Calculations on Cu₂ZrRuO₆ in P1, No. 1 with r²SCAN yield a largest atomic moment of 1.09 μB, a magnetisation of 0.00 T and a lead of parallel spins over the best other order of -31 meV per magnetic atom. With r²SCAN, we obtain for TaCo₆Ni in P4/mmm, No. 123 a largest atomic moment of 2.09 μB, a magnetisation of 1.09 T, a size of the spin polarisation at Fermi level of 83 % and a lead of parallel spins over the best other order of 13 meV per magnetic atom. Calculations on V2AuGe in P1 with r²SCAN yield a largest atomic moment of 1.65 μB, a magnetisation of 0.00 T and a size of the spin polarisation at Fermi level of 3 %. With r²SCAN+rVV10, we obtain for LaRuF7 in Pna21 (remark: the magnetic order is undecided) a largest atomic moment of 1.16 μB, a magnetisation of 0.19 T and a lead of parallel spins over the best other order of 0.0 meV per magnetic atom. Calculations on NaBaTaReO₆ in F4̄3m, No. 216 with GGA-PBEsol yield a largest atomic moment of 0.75 μB, a magnetisation of 0.00 T, a size of the spin polarisation at Fermi level of 0.00 % and a lead of parallel spins over the best other order of -74 meV per magnetic atom. With r²SCAN+rVV10, we obtain for InAlNbSe₅ in C2, No. 5 a largest atomic moment of 0.53 μB, a magnetisation of 0.00 T and a lead of parallel spins over the best other order of -5 meV per magnetic atom. With r²SCAN, we obtain for BaRu₂O₅ in P1̄, No. 2 a largest atomic moment of 0.89 μB and a magnetisation of 0.00 T. Calculations on Cs₂Os₂O₃(PO₄)₂ in R32, No. 155 with HSE06 yield a largest atomic moment of 1.06 μB and a magnetisation of 0.00 T. With r²SCAN+rVV10, we obtain for Y3GeTaCl5 in Pm (remark: the magnetic order is undecided) a largest atomic moment of 0.07 μB, a magnetisation of 0.00 T, a size of the spin polarisation at Fermi level of 1 % and a lead of parallel spins over the best other order of 3 meV per magnetic atom. Calculations on Cs₄Ag₂Ca₂F₁₁ in P4mm, No. 99 with HSE06 yield a largest atomic moment of 0.55 μB, a magnetisation of 0.00 T and a lead of parallel spins over the best other order of -9 meV per magnetic atom. With r²SCAN+U, we obtain for RhVOF4 in P21/c (remark: the magnetic order is undecided) a largest atomic moment of 1.54 μB, a magnetisation of 0.28 T, a size of the spin polarisation at Fermi level of 1 % and a lead of parallel spins over the best other order of 0.0 meV per magnetic atom. With r²SCAN+U, we obtain for BaMnCrO₆ in P6₃mc, No. 186 a largest atomic moment of 2.57 μB, a magnetisation of 0.00 T and a lead of parallel spins over the best other order of -3 meV per magnetic atom. With r²SCAN, we obtain for Fe2CN in P-42m a largest atomic moment of 2.62 μB, a magnetisation of 0.00 T, a size of the spin polarisation at Fermi level of 0.00 % and a lead of parallel spins over the best other order of -117 meV per magnetic atom. Calculations on Mg₂WFe in P4/nmm, No. 129 with r²SCAN yield a largest atomic moment of 2.96 μB and a size of the spin polarisation at Fermi level of 14 %. With r²SCAN, we obtain for Cu₂TaO₄ in P4₁22, No. 91 a largest atomic moment of 0.48 μB, a magnetisation of 0.15 T, a size of the spin polarisation at Fermi level of 100 % and a lead of parallel spins over the best other order of 6 meV per magnetic atom. With r²SCAN+U, we obtain for LaFe₂SbO₆ in Cmc2₁, No. 36 a largest atomic moment of 3.85 μB, a magnetisation of 0.00 T and a lead of parallel spins over the best other order of -235 meV per magnetic atom.